Pd_Cu in a-Cu₅₀Zr₅₀, sample mean, one value per site; PBEsol on r²SCAN geometries (remark: not checked against measurements; a learned potential made the glass; sites were chosen for an easy hop of the host's atom); binding energy to a neighbouring Cu vacancy (positive if they attract) 0.13 eV